formula & space group & functional & magnetic moment per atom [Bohr magnetons per atom] \\
\hline
Ba$_3$Sc$_4$O$_9$ & R-3m, #166 & DFT (r2SCAN) & 0.00 \\